Task: estimate the DFT (PBEsol) result for the band of the Si-O stretch of O bonded to Hf and Si (the lower in wavenumber of 2 such; one mode per cell) at the reacting site after the step O-H* + O-Hf(OH)3* → (O)2Hf(OH)2* + H2O (earlier: HfCl4 binds at O-H and loses Cl as HCl, then H2O replaces the grafted group's Cl with OH, releasing HCl (three times)) on amorphous SiO2 surface with 4.1 OH groups per nm² (in-plane cell area of 1.5 nm²) (remark: not checked against measurements; one small patch, and a learned potential made the glass; the product may have lower forms).
Answer: infrared intensity per cell for polarization perpendicular to the surface 19 km/mol